At the r2SCAN+U level, PbSb2O6-type MnSb2O6 shows a formation enthalpy of -1.76 eV atom⁻¹.
At the r2SCAN level, Ga3NiMg3Ge2 in #189 shows a reflectance at a wavelength of 450 nm of 59 %, a reflectance at a wavelength of 550 nm of 63 %, a reflectance at a wavelength of 633 nm of 67 % and a reflectance at a wavelength of 650 nm of 67 %.